Simulation summary

rev-vdW-DF2 gives a bilayer of H-WSTe (S-W-Te from the bottom) in AbA CaC stacking (atomic planes listed from the bottom, A/B/C for anions and a/b/c for cations) (remark: not checked against measurements; rough, as the gap is nearly or fully closed) a VBM relative to the vacuum level above of -3.313 eV and a conduction band minimum relative to the top vacuum level of -3.267 eV. rev-vdW-DF2 predicts that the bilayer with ZrS2 below and SnSSe above, AbC BaC stacking, SnSSe layered S-Sn-Se from the bottom (stacking sequence read from the bottom up, capital letters denote anions, lattice-matched by strain) (remark: not checked against measurements) has a VBM relative to the vacuum level above of -6.014 eV and a conduction band minimum relative to the top vacuum level of -5.299 eV. rev-vdW-DF2 predicts that a stack of α-In2Se3 (fourfold side up), α-In2Se3 (fourfold side down) and α-In2Se3 (fourfold side down) (bottom to top) in AcBbA CaAbC BcCaB stacking (atomic planes listed from the bottom, A/B/C for anions and a/b/c for cations) (remark: not checked against measurements; rough, as the gap is nearly or fully closed) has a VBM relative to the vacuum level above of -6.480 eV and a conduction band minimum relative to the top vacuum level of -6.562 eV. rev-vdW-DF2 with spin-orbit coupling gives a bilayer of GaSe-type GaInSe2 (Se-Ga-In-Se from the bottom) on SnSe2 in AbC BaaB stacking (sites lettered from the bottom, anions in capitals, strained to a common lattice) (remark: not checked against measurements) a Γ-point valence band edge referenced to the upper vacuum level of -6.041 eV, a fraction of the VBM probability density in layer 1 from the bottom of 0.00 %, a fraction of the VBM probability density in layer 2 from the bottom of 100 %, a CBM at M vs. vacuum (top surface) of -5.716 eV, a fraction of the CBM probability density in layer 1 from the bottom of 98 % and a fraction of the CBM probability density in layer 2 from the bottom of 2 %. HSE06 on r2SCAN+rVV10 geometries predicts that a bilayer of GaSe-type GaInS2 (S-Ga-In-S from the bottom) on PtSe2 in AbC BaaB stacking (stacking sequence read from the bottom up, capital letters denote anions, lattice-matched by strain) (remark: not checked against measurements) has a VB maximum position w.r.t. the vacuum above the slab (at 0.21 of the Γ→K segment) of -6.481 eV, a fraction of the VBM probability density in layer 1 from the bottom of 71 %, a fraction of the VBM probability density in layer 2 from the bottom of 29 %, an EC − E_vac (vacuum above, CBM at k = Γ + 0.44(M − Γ)) of -4.542 eV, a fraction of the CBM probability density in layer 1 from the bottom of 97 % and a fraction of the CBM probability density in layer 2 from the bottom of 3 %. rev-vdW-DF2 with spin-orbit coupling predicts that a bilayer of H-WSeTe (Te-W-Se from the bottom) on H-WSeTe (Se-W-Te from the bottom) in AbA BcB stacking (atomic planes listed from the bottom, A/B/C for anions and a/b/c for cations) (remark: not checked against measurements) has a valence-band maximum (VBM) at K vs. vacuum above the slab of -5.261 eV, a fraction of the VBM probability density in layer 1 from the bottom of 3 %, a fraction of the VBM probability density in layer 2 from the bottom of 97 %, a conduction-band minimum (CBM) located 0.58 of the way from Γ to K, measured from the upper-surface vacuum level of -4.333 eV, a fraction of the CBM probability density in layer 1 from the bottom of 61 % and a fraction of the CBM probability density in layer 2 from the bottom of 39 %. rev-vdW-DF2 gives AbbA–BccB–CbbC–BaaB-stacked 4L GaSe (atomic planes listed from the bottom, A/B/C for anions and a/b/c for cations) (remark: not checked against measurements) a VBM relative to the vacuum level above of -5.456 eV and a conduction band minimum relative to the top vacuum level of -4.427 eV. HSE06 on r2SCAN+rVV10 geometries gives monolayer NbOI2 in the NbOI2-type structure (under +4% biaxial strain, relaxed from a polar initial structure) (remark: not checked against measurements) a valence band maximum relative to the vacuum above (at X) of -5.874 eV and an energy of the conduction band bottom at Y with the top-side vacuum level set to zero of -3.827 eV. rev-vdW-DF2 with spin-orbit coupling gives a bilayer of GaSe-type Ga2SSe (Se-Ga-Ga-S from the bottom) on HfS2 in AbC BaaB stacking (stacking sequence read from the bottom up, capital letters denote anions, lattice-matched by strain) (remark: not checked against measurements) a Γ-point valence band edge referenced to the upper vacuum level of -6.203 eV, a fraction of the VBM probability density in layer 1 from the bottom of 0.00 %, a fraction of the VBM probability density in layer 2 from the bottom of 100 %, a CBM at M vs. vacuum (top surface) of -5.578 eV, a fraction of the CBM probability density in layer 1 from the bottom of 99 % and a fraction of the CBM probability density in layer 2 from the bottom of 1 %. r2SCAN+rVV10 gives a bilayer of BiTeBr (Br-Bi-Te from the bottom) on BiTeBr (Te-Bi-Br from the bottom) in AbC BcA stacking (atomic planes listed from the bottom, A/B/C for anions and a/b/c for cations) (remark: not checked against measurements) a VB maximum position w.r.t. the vacuum above the slab (at 0.20 of the Γ→K segment) of -5.926 eV, a fraction of the VBM probability density in layer 1 from the bottom of 50 %, a fraction of the VBM probability density in layer 2 from the bottom of 50 %, an E_CBM(Γ) − E_vac (top side) of -4.086 eV, a fraction of the CBM probability density in layer 1 from the bottom of 50 % and a fraction of the CBM probability density in layer 2 from the bottom of 50 %. r2SCAN+rVV10 gives the bilayer with SnS2 below and SnSSe above, AbC BaC stacking, SnSSe layered S-Sn-Se from the bottom (stacking sequence read from the bottom up, capital letters denote anions, lattice-matched by strain) (remark: not checked against measurements) a Γ-point valence band edge referenced to the upper vacuum level of -6.231 eV, a fraction of the VBM probability density in layer 1 from the bottom of 0.00 %, a fraction of the VBM probability density in layer 2 from the bottom of 100 %, a CBM at M vs. vacuum (top surface) of -5.034 eV, a fraction of the CBM probability density in layer 1 from the bottom of 41 % and a fraction of the CBM probability density in layer 2 from the bottom of 59 %. HSE06 on r2SCAN+rVV10 geometries gives a bilayer of HfSSe (S-Hf-Se from the bottom) on HfSSe (Se-Hf-S from the bottom) in AcB CaB stacking (sites lettered from the bottom, anions in capitals) (remark: not checked against measurements) a Γ-point valence band edge referenced to the upper vacuum level of -6.358 eV, a fraction of the VBM probability density in layer 1 from the bottom of 46 %, a fraction of the VBM probability density in layer 2 from the bottom of 54 %, a CBM at M vs. vacuum (top surface) of -4.876 eV, a fraction of the CBM probability density in layer 1 from the bottom of 54 % and a fraction of the CBM probability density in layer 2 from the bottom of 46 %.